Simulation summary

compound	space group	case	functional	result
Cu₂SrO₂	#141	+1.6% uniaxial strain along [110], other dimensions held	r²SCAN+D4	lowest zone-centre optic mode frequency (negative when imaginary) 56.99 cm⁻¹; orientationally averaged refractive index in the long-wavelength limit 2.353
Ti₂HfC₃	#164	at 15 GPa	r2SCAN meta-GGA	density of states N(E) averaged over approximately EF ± 0.4 eV 0.115 states/eV per atom